{"formula": "clean Si(001)-2×1", "case": "band of the Sn-H stretch of SnH3 bonded to Ge (one mode per cell) at the reacting site after the step SnH4(g) → SnH3* + H* (at neighbouring atoms of two dimers in one row (bare Ge and bare Ge)), 2.4 nm² cell", "xc": "DFT (PBEsol)", "remark": "not checked against measurements; the product may have lower forms; rough, from few k-points", "IR intensity per cell summed over both in-plane directions [km/mol]": 150}
{"formula": "otherwise clean Si0.75Ge0.25(001)-2×1", "case": "band of the bend of SiH bonded to three Si (2 modes per cell) at the reacting site before the step Cl* + H* → HCl(g) (at neighbouring atoms of two dimers in one row (Si-Cl and Si-H)), in-plane cell area of 2.4 nm²", "xc": "DFT (PBEsol)", "remark": "not checked against measurements", "infrared intensity I_⊥ (per cell, field perpendicular to the surface plane) [km/mol]": 0.0}
{"formula": "amorphous SiO₂ with a surface OH density of 4.1 nm⁻²", "case": "band of the symmetric N-C stretch of CH3 bonded to N (one mode per cell) at the reacting site before the step O-H* + O-SiMe2(NMe2)* → (O)2SiMe2* + HNMe2 (earlier: SiMe2(NMe2)2 binds at O-H and loses NMe2 as HNMe2), in-plane cell area of 1.5 nm²", "xc": "r²SCAN+rVV10", "remark": "not checked against measurements; one small patch, and a learned potential made the glass", "infrared intensity I_⊥ (per cell, field perpendicular to the surface plane) [km/mol]": 0.0}
{"formula": "HfO₂(-111) (monoclinic, hydroxylated, terminal OH 2.3/nm², bridging OH 2.3/nm²)", "case": "band of the C-C stretch of CH bonded to two C and Hf (mixed with the bend of CH bonded to two C and Hf; the higher in wavenumber of 2 such; 4 modes per cell) at the reacting site after the step O-H* + HfCp2Cl2 → O-Hf(C5H5)2Cl* + HCl, in-plane cell area of 1.3 nm²", "xc": "DFT (PBEsol)", "remark": "not checked against measurements; the product may have lower forms", "infrared intensity I_⊥ (per cell, field perpendicular to the surface plane) [km/mol]": 0.4}
{"formula": "Al(111) with no preadsorbed species", "case": "band of the skeletal bend at CH bonded to two C (mixed with the bend of CH bonded to two C; the higher in wavenumber of 2 such; one mode per cell) at the reacting site after the step RuCp2 → Ru(C5H5)* + C5H5*, in-plane cell area of 1.1 nm²", "xc": "rev-vdW-DF2", "remark": "not checked against measurements; the product may have lower forms", "infrared intensity I_⊥ (per cell, field perpendicular to the surface plane) [km/mol]": 2.0}
{"formula": "β-Si₃N₄(0001) with NH₂ and NH coverages of 6.0 and 6.0 nm⁻²", "case": "band of the rock of CH3 bonded to Si (the 2nd highest in wavenumber of 3 such; one mode per cell) at the reacting site after the step N-H* + SiMe3Cl → N-SiMe2Cl* + CH4, in-plane cell area of 1.5 nm²", "xc": "DFT (PBEsol)", "remark": "not checked against measurements; the product may have lower forms; rough, from few k-points", "IR intensity per cell summed over both in-plane directions [km/mol]": 62}
{"formula": "bare Ru(0001)", "case": "band of the torsion of CH3 bonded to two Ru (one mode per cell) at the reacting site after the step AlMe3 → AlMe2* + Me*, 1.0 nm² cell", "xc": "r²SCAN+rVV10", "remark": "not checked against measurements; the product may have lower forms", "infrared intensity I_⊥ (per cell, field perpendicular to the surface plane) [km/mol]": 0.1}
{"formula": "uncovered hexagonal La₂O₃(0001)", "case": "band of the symmetric Si-C stretch of CH3 bonded to Si (one mode per cell) at the reacting site after the step SiMe3(NMe2) → SiMe3* + NMe2*, in-plane cell area of 1.2 nm²", "xc": "DFT (PBEsol)", "remark": "not checked against measurements; the product may have lower forms", "infrared intensity I_⊥ (per cell, field perpendicular to the surface plane) [km/mol]": 0.1}